Crystal; Symmetry; Theory; Hydrogenic donor ionization energy ED [meV]; Effective donor Bohr radius aD [Å]; Total (electronic + ionic) dielectric constant ε0 for screening of a point charge
Cd5TeSe4; I-4; r2SCAN+rVV10; 12.5; 56.8; 10.1
CdInF5; C2/c, No. 15; DFT-r2SCAN; 183.2; 5.7; 8.3
chalcopyrite AgAlSe2; -; r2SCAN+rVV10; 33.5; 25.8; 8.3
YIn7N8; Cm, No. 8; DFT-r2SCAN; 6.1; 89.5; 13.2
Cd2TeSe; P-4m2; DFT-r2SCAN; 11.3; 60.0; 10.6
AlSiTe; R-3m, No. 166; r2SCAN+rVV10; 129.3; 6.0; 9.2
Na5InS4; P21/m, No. 11; DFT-r2SCAN; 71.9; 11.6; 9.0
Sr4CaO5; R-3m; DFT-r2SCAN; 45.9; 9.2; 16.7
Sr3Al2As4; C2/c, No. 15; DFT-r2SCAN; 55.5; 8.5; 15.4
Ca2CdSe3; P3m1, No. 156; r2SCAN+rVV10; 67.5; 14.6; 7.3
Cd5Te4S; R3m, No. 160; r2SCAN+rVV10; 13.9; 48.7; 10.7
LiAs; P21/c, No. 14; r2SCAN+rVV10; 21.5; 16.9; 19.3
AgHg2GaS4; I-42m, No. 121; DFT-r2SCAN; 4.1; 100.8; 17.5
NaGaTe2; I-42d, No. 122; r2SCAN+rVV10; 40.5; 19.1; 9.3
tetragonal Na2ZnSnS4; -; DFT-r2SCAN; 100.7; 9.6; 7.6
Li3Sb; Fm-3m, No. 225; r2SCAN+rVV10; 12.9; 25.9; 21.2